First-principles data

According to DFT (PBE), the (100) surface of hafnium dioxide in P42/nmc (slab thickness = 5.4 Å) has a surface energy of 1.7 J m-2.
At the r2SCAN meta-GGA level, a freestanding sheet of Hf1 S6 Sn1 Zr1 shows an ionization energy of 7.0 eV.
At the PBE+U level, the (100) surface of ordered Zr0.5Ti0.5O2 in Pmn21 (slab thickness = 5.8 Å) (remark: doubtful: it includes the strain energy of another functional's geometry) shows a surface energy of 0.4 J m-2.
In the lab, SiO2 (amorphous) shows a mean surface energy of 0.259 J/m² (296 K, heat of solution). At the r2SCAN+D3(BJ) level, the (001) surface of alpha-cristobalite SiO2 in P41212 (5.2 Å film) (remark: doubtful: it includes the strain energy of another functional's geometry) shows a surface energy of 2.3 J m-2.
According to HSE06@PBE, the (001) surface of SrCaGe in Pnma (9.2 Å film) has a theoretical E_g^dir of 0.429 eV.
At the DFT (PBE) level, a neutral Si-site vacancy (next to 1 Si and 3 Sn) in Si2 Sn1 in P3m1 (periodic cell with 24 atoms) (remark: doubtful) shows a total spin moment m_s of the cell of 0.235 μ_B and a maximum spin magnetic moment on a single atom of 0.052 μ_B.
At the DFT (PBE) level, the (11-20) surface of Cr3 Se1 Te2 in P-6m2 (slab thickness = 3.8 Å) (remark: doubtful: it includes the strain energy of another functional's geometry) shows a surface energy of 0.2 J m-2.
At the MACE-MPA-0 (machine-learned potential) level, O substituting for C (site 1 of 2) in Ti6AlSiC4 in P-6m2 (1 in 16) shows a ΔE_sub of -3.3 eV.
At the MACE-MPA-0 (machine-learned potential) level, Ge1 O6 Si1 Zr1 in P2 shows an atomic volume of 19 Å³/atom.
According to DFT (PBEsol), the (110) surface of Heusler MnNi2Sn (slab thickness = 4.2 Å) has a mean density of states in a window of roughly ±0.2 eV centred on E_F of 0.722 states/eV per atom, a spin polarisation near the Fermi level of -18.15 % and a maximum spin magnetic moment on a single atom of 3.573 μ_B.
According to DFT (PBEsol), Cu substituting for Si in WGeSi in I4mm (1 in 9) has a ΔE_sub of 1.2 eV.
At the DFT (PBEsol) level, the (100) surface of tetragonal strontium hafnium oxide in I4/mcm (slab thickness = 11.4 Å) shows a surface energy of 1.3 J m-2.
According to revPBE, a neutral Zr-site vacancy in tetragonal zirconium oxide sulfide in P4/nmm (24-atom host supercell, chemical potentials taken from the elemental phases) (remark: doubtful: it includes the strain energy of another functional's geometry) has a formation energy of 9.9 eV.
According to DFT (PBE), the (001) surface of Au1 Cu2 Sn1 in Cmcm (slab thickness = 8.8 Å) (remark: doubtful) has a mean density of states in a window of roughly ±0.2 eV centred on E_F of 0.317 states/eV per atom.
At the PET-MAD-S 1.6 (machine-learned potential) level, the (11-20) surface of InAlPAs in P3m1 (8.2 Å film) shows a surface energy of 0.6 J m-2.
At the optB88-vdW level, Pt1 Se8 Ta2 Zr1 in C2 (remark: doubtful: it includes the strain energy of another functional's geometry) shows a formation energy referenced to the C2/c phases of TaPtSe4 and TaZrSe4 of 36.33 meV atom⁻¹.
According to r2SCAN+D3(BJ), a sheet of BiSbSeTe2 in P2/m (2 layers) has an electron affinity of 4.4 eV.
At the DFT (PBE) level, a neutral Si vacancy (site 1 of 5) in W3GeSi5 in Cm (27-atom cell) shows an average displacement of first-nearest-neighbor atoms away from the defect site of -0.025 Å and a largest atomic shift in the host crystal of 0.125 Å.
According to DFT (PBEsol), HfTiO4 in C2 has an a of 5.515 Å, a lattice parameter b of 5.524 Å, a lattice parameter c of 5.680 Å and a conventional unit-cell parameter β of 118.4 deg.
According to DFT (PBEsol), the (0001) surface of ilmenite-type zinc metatitanate (slab thickness = 9.2 Å) has a mean nearest-neighbor separation of 1.890 Å, a distance between the top and bottom atomic planes of the slab of 7.215 Å and a separation of the closest pair of atoms of 1.855 Å.
At the DFT (PBEsol) level, a neutral O-site vacancy (site 2 of 3) in O8 Ti3 V1 in Cmmm (periodic cell with 24 atoms) shows a total spin moment m_s of the cell of 3.95 μ_B and a maximum spin magnetic moment on a single atom of 1.105 μ_B.
According to PBEsol0, a thin film exposing the (11-20) face of Al1 B1 N2 (roughly 8 Å in thickness, a {110} face of the cubic parent, outermost aluminum substituted with scandium) has a theoretical band-gap energy of 3.3 eV.
At the DFT (PBEsol) level, Al3P2As in P3m1 shows a theoretical E_g^dir of 2.340 eV.
According to DFT (PBEsol), a substitutional Cu impurity at the Zn site (site 1 of 2) in ordered Mg0.5Zn0.5O in P3m1 (with 12.5% copper) has a total spin moment m_s of the cell of 0.998 μ_B and a maximum spin magnetic moment on a single atom of 0.567 μ_B.